Calculated properties

BaPdH [P2<sub>1</sub>/c]; r²SCAN; magnetic moment per atom: 0.00 μB per atom